DFT results

formula  space group  theory  result
InBrF2  Cmcm  r²SCAN+rVV10  compression modulus 27 GPa
palladium sulfide Pd₂S  Fmm2  r²SCAN+rVV10  net magnetization 0.00 μ_B/atom